Compound, Symmetry, Case, Theory, Remark, Result
AlLiH4, Cmm2, "neutral V_H (site 1 of 2), biaxial ε_∥ = +0.75% on (110), 48 atoms/cell", vdW-DF, -, net spin moment of the cell 1 μB; largest spin moment on one atom 0.237 μB
WS2, -, "As substituting for S in a sheet, 12.5% As", RPBE, doubtful, net spin moment of the cell 0.010 μB; largest spin moment on one atom 0.002 μB
ordered Hf0.25Zr0.25Ti0.5Se2, Pmm2, "In_Ti (site 1 of 2), 1 in every 4 substituted", revPBE, doubtful, net spin moment of the cell 0.097 μB; largest spin moment on one atom 0.025 μB
cotunnite (PbCl2), Pnma, "Sb substituting for Pb, 25% Sb", SCAN, doubtful, net spin moment of the cell 0.200 μB; largest spin moment on one atom 0.074 μB
V2CoNiSi2, R3m, "neutral Si vacancy (next to 3 Co and 1 Ni), 24-atom cell", DFT-PBEsol, -, net spin moment of the cell 0.000 μB; largest spin moment on one atom 0.000 μB
TiSiC2, P3m1, "N_C (site 3 of 6), N doping level: 16.7%", DFT-PBE, doubtful, net spin moment of the cell 0.000 μB; largest spin moment on one atom 0.000 μB
α-cristobalite SiO2, -, "Ga_Si, 1 in every 8 substituted", WC, -, net spin moment of the cell 1 μB; largest spin moment on one atom 0.150 μB
sellaite (MgF2), -, "neutral F_i, biaxial ε_∥ = -2.4% on (001), 24 atoms/cell", PBE+D3, -, net spin moment of the cell 1 μB; largest spin moment on one atom 0.432 μB
ordered Cd0.25Hg0.75Te, P-43m, "As_Te, As doping level: 12.5%", DFT (LDA), doubtful, net spin moment of the cell 0.002 μB; largest spin moment on one atom 0.000 μB
Al2Sc2Y3N7, R3m, "O_N (site 2 of 7), 1 in every 21 substituted", DFT-r2SCAN, doubtful, net spin moment of the cell 0.369 μB; largest spin moment on one atom 0.029 μB
ordered Cd0.5Zn0.5Te, R3m, "neutral V_Cd, 28-atom host supercell", DFT-PBE, "doubtful: the moment doesn't fit the electron count, so bands are partly filled on this k-mesh", net spin moment of the cell 0.742 μB; largest spin moment on one atom 0.075 μB
ordered BaHf0.5Zr0.5O3, P4/mmm, "N_O (next to 1 Hf and 1 Zr), N doping level: 16.7%", SCAN, -, net spin moment of the cell 1 μB; largest spin moment on one atom 0.593 μB
ordered In0.5Al0.5N, P3m1, "Si_N (next to 3 Al and 1 In), 5.56% Si-doped, at a (0001) biaxial strain of +1.6% (ordered structure's axes)", DFT-PBEsol, -, net spin moment of the cell 1 μB; largest spin moment on one atom 0.177 μB
CdZnNbVO7, P1, "Al substituting for Cd, 1 in 4", DFT-PBE, -, net spin moment of the cell 1 μB
MoW3S8, Imm2, "neutral W vacancy (site 1 of 2), 24-atom cell", r2SCAN+D3(BJ)-ATM, -, net spin moment of the cell 1.968 μB; largest spin moment on one atom 0.260 μB
LaBr2Cl, Pm, "Ca substituting for La (next to 7 Br and 2 Cl), 25% Ca", PW91, -, net spin moment of the cell 1 μB; largest spin moment on one atom 0.310 μB